Formula  Symmetry  System  Functional  Remark  Result
Ba-In compound BaIn  P-1  -  rMS-RPBEl  -  density of states within about 0.4 eV of the Fermi energy 0.642 states/eV per atom
Gd-Sc-Cu compound GdScCu4  Pnnm  -  HSE06  -  density of states within about 0.4 eV of the Fermi energy 0.517 states/eV per atom; spin polarization near the Fermi level 3.34 %; highest spin magnetic moment among all atomic sites 7.181 Bohr magnetons
C24H12Cl4N4O2S8  P-1  at 3 GPa  BEEF-vdW  -  density of states within about 0.4 eV of the Fermi energy 0.071 states/eV per atom
Ti-Mn-V-Mo compound TiMnV4Mo2  Pmmn  ε_biax = -2.4% in the (001) plane, all other strains zero  r2SCAN  -  density of states within about 0.4 eV of the Fermi energy 0.983 states/eV per atom; direction-averaged in-plane stress σip (positive for tension) -11.89 GPa
Ca2Ag7AuP4 (calcium silver gold phosphide)  Pm  +1.2% equibiaxial strain in (001)  PBEsol  -  density of states within about 0.4 eV of the Fermi energy 0.175 states/eV per atom; energy difference ΔE with respect to the unstrained lattice 2.215 meV atom⁻¹; direction-averaged in-plane stress σip (positive for tension) 1.700 GPa
La4OsRhFe2Si8  Cm  +1.5% biaxial strain in the (001) plane  HSE06  -  density of states within about 0.4 eV of the Fermi energy 0.306 states/eV per atom
HfVSn2S8  P3m1  -  MVS  -  density of states within about 0.4 eV of the Fermi energy 0.239 states/eV per atom; spin polarization near the Fermi level 84.99 %; highest spin magnetic moment among all atomic sites 1.274 Bohr magnetons
Mn2AlGaGe2 (manganese aluminum gallium germanide)  Imma  (110)-layered antiferromagnetic order  HSE06  -  density of states within about 0.4 eV of the Fermi energy 0.311 states/eV per atom; highest spin magnetic moment among all atomic sites 3.572 Bohr magnetons
Y4Au4SiGe3  Cm  -1.2% biaxial strain in the (010) plane  HISS  -  density of states within about 0.4 eV of the Fermi energy 0.312 states/eV per atom
La2NiS4  Fmmm  -  PBEsol  -  density of states within about 0.4 eV of the Fermi energy 0.267 states/eV per atom; Hill-averaged shear modulus GH 40.76 GPa; Hill-averaged Young's modulus 106.5 GPa; highest Γ-point phonon frequency of the simulation cell 428.7 cm^-1; highest spin magnetic moment among all atomic sites 0.347 Bohr magnetons; ν (Hill average) 0.307
In3AsSb2  P-3m1  +1.6% uniaxial strain along [0001]  r2SCAN  -  density of states within about 0.4 eV of the Fermi energy 0.492 states/eV per atom; energy difference ΔE with respect to the unstrained lattice 1.342 meV atom⁻¹; uniaxial stress (+ tensile, − compressive) 0.939 GPa
Ag-In compound Ag8In3  C2/m  under +2.4% shear between [100] and [010]  PBEsol  -  density of states within about 0.4 eV of the Fermi energy 0.272 states/eV per atom; energy difference ΔE with respect to the unstrained lattice 1.872 meV atom⁻¹; shearing stress 1.288 GPa
Zr4GaB  P4/mcc  on the lattice of Ta4GaB  PBEsol  doubtful: the average over energy may be far from the value at the Fermi level itself, and can even change the other way  density of states within about 0.4 eV of the Fermi energy 0.856 states/eV per atom
cadmium(II) oxide  P3221  same cell size and shape as HgO  MVS  -  density of states within about 0.4 eV of the Fermi energy 0.123 states/eV per atom
HfSnSe2Te2  P3m1  at 1.5 GPa  LDA  -  density of states within about 0.4 eV of the Fermi energy 0.305 states/eV per atom
YRu4Si6  I-42m  -3% uniaxial strain along [110]  AM05  -  density of states within about 0.4 eV of the Fermi energy 0.360 states/eV per atom
La-Y-Pd compound La3Y3Pd8  R3  -  rVV10+SOC  -  density of states within about 0.4 eV of the Fermi energy 0.569 states/eV per atom
Sn8GePb7  P-4  -2.4% equibiaxial strain in (110)  SCAN  -  density of states within about 0.4 eV of the Fermi energy 0.185 states/eV per atom
Mo2InGaO8 (molybdenum indium gallium oxide)  Imm2  at 5 GPa  r2SCAN  -  density of states within about 0.4 eV of the Fermi energy 0.235 states/eV per atom; spin polarization near the Fermi level 79.06 %; highest spin magnetic moment among all atomic sites 1.222 Bohr magnetons
Sn3Si3C8  R3m  at 6 GPa  PBEsol  -  density of states within about 0.4 eV of the Fermi energy 0.060 states/eV per atom
Mg4Co8Al3Si  Pm-3m  -  OFR2  doubtful  density of states within about 0.4 eV of the Fermi energy 0.628 states/eV per atom
La-Al-Sn compound La12AlSn3  P4/mmm  -  PBEsol  -  density of states within about 0.4 eV of the Fermi energy 1.164 states/eV per atom
HfZr2SnTe8 (hafnium zirconium tin telluride)  P2/m  -  r2SCAN+D3(BJ)  -  density of states within about 0.4 eV of the Fermi energy 0.273 states/eV per atom; Hill-averaged shear modulus GH 15.99 GPa; Hill-averaged Young's modulus 39.97 GPa; ν (Hill average) 0.250
Sr-Ca-Ru-Ga compound SrCa3Ru2Ga2  Cm  under +1.12% shear between [010] and [100]  HSE06  -  density of states within about 0.4 eV of the Fermi energy 0.551 states/eV per atom; energy difference ΔE with respect to the unstrained lattice 0.176 meV atom⁻¹; shearing stress 0.176 GPa
TiAlO3 (titanium aluminum oxide)  Pnma  +1.5% equibiaxial strain in (001)  PBEsol  -  density of states within about 0.4 eV of the Fermi energy 0.429 states/eV per atom; spin polarization near the Fermi level 97.43 %; highest spin magnetic moment among all atomic sites 0.906 Bohr magnetons; energy difference ΔE with respect to the unstrained lattice 5.132 meV atom⁻¹; direction-averaged in-plane stress σip (positive for tension) 6.309 GPa
RuCo2IrRh2Al6  Pmm2  -  r2SCAN+rVV10  -  density of states within about 0.4 eV of the Fermi energy 0.253 states/eV per atom
lacunar spinel Ti4GaS8  -  -  LDA+SOC  -  density of states within about 0.4 eV of the Fermi energy 0.655 states/eV per atom
ZrCoSi (zirconium cobalt silicide)  Pnma  +1.5% equibiaxial strain in (100)  r2SCAN+SOC  -  density of states within about 0.4 eV of the Fermi energy 0.677 states/eV per atom
HfTaNb2Ni4Si8  I4mm  magnetic ordering: ferromagnetic  HSE06  -  density of states within about 0.4 eV of the Fermi energy 0.230 states/eV per atom; spin polarization near the Fermi level -17.71 %; highest spin magnetic moment among all atomic sites 0.581 Bohr magnetons
W-Co-Pt-Ni compound W6CoPtNi4  Amm2  ε_biax = -4.5% in the (100) plane, all other strains zero  r2SCAN  -  density of states within about 0.4 eV of the Fermi energy 0.698 states/eV per atom; energy difference ΔE with respect to the unstrained lattice 136.5 meV atom⁻¹; direction-averaged in-plane stress σip (positive for tension) -40.47 GPa
ZnIrF6 (zinc iridium fluoride)  P-31c  -  LDA  -  density of states within about 0.4 eV of the Fermi energy 0.701 states/eV per atom; spin polarization near the Fermi level -38.37 %; highest spin magnetic moment among all atomic sites 0.591 Bohr magnetons
W-Ag compound WAg12  Im-3  -  TM  -  density of states within about 0.4 eV of the Fermi energy 0.550 states/eV per atom